Simulation summary

formula; functional; remark; result
Ga0.0625Al0.9375As/MgSe heterostructure on GaAs0.6875Sb0.3125(110); HSE06 + spin-orbit coupling; -; "E_v(first layer) - E_v(second layer) 1.590 eV; theoretical band gap E_g of the first layer 1.885 eV; theoretical band gap E_g of the second layer 3.512 eV"
cubic FeRh(100)/orthorhombic Rb2P3(111) contact; r2SCAN+rVV10 with HSE06 band edges; this method failed a lab check: a barrier's change between two metals on one substrate; "E_c − E_F at the interface 0.49 eV; E_F − E_v at the interface 0.87 eV"